Calculated properties

PBEsol, harmonic gives Co4Be2Ge3 [R-3m] a lowest Γ-point optical phonon frequency (PBEsol, negative if imaginary) of 111 1/cm, a highest zone-centre vibrational frequency in PBEsol neglecting LO–TO splitting of 436 1/cm, a lowest cell-doubling zone-boundary phonon frequency from PBEsol (imaginary frequencies given as negative) of 61 1/cm, a largest imaginary phonon frequency from PBEsol (shown as negative, 0 if none) of 0 1/cm, a PBEsol highest phonon frequency ω_max of 441 1/cm and an average phonon frequency (PBEsol) of 251 1/cm.